Simulation summary

Q: What does HSE06 give for the GaZnAgS3(010) surface [Cm, #8] (7.6 Å thick film)?
A: The computed smallest direct gap is 3.062 eV.

Task: estimate the BLYP result for a (001) film of CsBH4 (about 14 Å thick (on the ordered crystal's own axes), with Br for the outermost H).
Answer: density of states within about 0.2 eV of the Fermi level 0.220 states/eV per atom

Task: estimate the HSE06 result for In2F3 [C2/m].
Answer: computed band gap 1.66 eV

Q: What does HISS+SOC give for the V_N (q = 0) defect (site 6 of 6) in TiZr4HfN6 [P3m1, #156] (36 atoms/cell)?
A: The density of states within about 0.4 eV of the Fermi level is 0.287 states/eV per atom.

Task: estimate the LDA result for a neutral Sn-on-Ti antisite in Zr3TiC2Sn2 [P3m1] (32-atom cell).
Answer: density of states within about 0.4 eV of the Fermi level 0.426 states/eV per atom

Q: What does PET-OMat-S (machine-learned potential) give for NbW4 [C2/m]?
A: The volume is 16.5 Å³ per atom.

Q: What does SCAN give for TaGe [F-43m, #216]?
A: The density of states within about 0.4 eV of the Fermi level is 0.728 states/eV per atom.

Q: What does PBEsol give for Sn2Ni3 [R-3m, #166]?
A: The elastic constant C33 is 200.2 GPa, the elastic constant C44 is 53.25 GPa, the Poisson's ratio (Hill average) is 0.305, the longitudinal speed of sound in a polycrystal is 4.834 km/s, the transverse speed of sound in a polycrystal is 2.559 km/s and the elastic Debye temperature is 344.1 K.